{"formula": "ScAuIn", "sg": "P63/mmc", "case": "(10-10) surface, 16.5 Å film", "xc": "SOGGA", "work function [eV]": 3.12}
{"formula": "CrWN2", "sg": "R3m", "case": "(11-20) surface, 7.1 Å film", "xc": "DFT (PBEsol)", "remark": "not the ground state; doubtful", "work function [eV]": 4.55}
{"formula": "cubic NbCr intermetallic", "sg": "Pm-3m", "case": "(110) slab, 8.7 Å thick layer", "xc": "rVV10", "work function [eV]": 4.71}
{"formula": "TiTaW2", "sg": "F-43m", "case": "(110) surface, 11.2 Å film", "xc": "HSE12s+SOC", "work function [eV]": 4.78}
{"formula": "In2CoNiSb2", "case": "(11-20) film, about 9 Å thick ({110} on the underlying cubic axes), with Au for the outermost Co", "xc": "hybrid DFT (HSE06)", "remark": "doubtful", "work function [eV]": 4.30}
{"formula": "monoclinic Ag8In3 intermetallic", "sg": "C2/m", "case": "(110) slab, 7.4 Å thick layer", "xc": "hybrid DFT (HSE06)", "work function [eV]": 4.26}
{"formula": "tetragonal SrScPd2Al intermetallic", "sg": "I-4m2", "case": "(100) slab, 6.4 Å thick layer", "xc": "vdW-DF", "work function [eV]": 2.94}
{"formula": "rhombohedral MgSc2Hf intermetallic", "sg": "R-3m", "case": "(10-10) slab, 3.7 Å thick layer", "xc": "DFT (LDA)", "remark": "doubtful: a label or description may not fit the structure that was computed", "work function [eV]": 2.95}
{"formula": "orthorhombic ZrNiSi2 (zirconium nickel silicide)", "sg": "Cmcm", "case": "(001) slab, 5.7 Å thick layer", "xc": "DFT (r2SCAN)", "work function [eV]": 4.48}
{"formula": "RbAgGaF6", "sg": "C2", "case": "(100) surface, 5.7 Å film", "xc": "DFT (PBEsol)", "work function [eV]": 6.98}
{"formula": "hexagonal BaPd2Ge (barium palladium germanide)", "sg": "P63/mmc", "case": "(11-20) slab, 6.6 Å thick layer", "xc": "DFT (r2SCAN)", "work function [eV]": 3.02}
{"formula": "tetragonal Ta5W intermetallic", "sg": "P4/mmm", "case": "(110) slab, 4.6 Å thick layer", "xc": "DFT (r2SCAN)", "work function [eV]": 4.69}
{"formula": "LaO (lanthanum oxide)", "case": "(110) film, thickness ≈ 10 Å", "xc": "DFT (PBEsol)", "work function [eV]": 2.29}
{"formula": "rhombohedral AlSnS2 (aluminum tin sulfide)", "sg": "R-3m", "case": "(11-20) slab, 6.9 Å thick layer", "xc": "DFT (r2SCAN)", "work function [eV]": 5.60}
{"formula": "monoclinic ordered Hf0.5Zr0.5STe", "sg": "P2/m", "case": "sheet, 1-layer", "xc": "rVV10", "work function [eV]": 5.15}
{"formula": "trigonal TaTi2O6 (tantalum titanium oxide)", "sg": "P-31m", "case": "(11-20) slab, 5.0 Å thick layer", "xc": "DFT (PBEsol)", "work function [eV]": 4.32}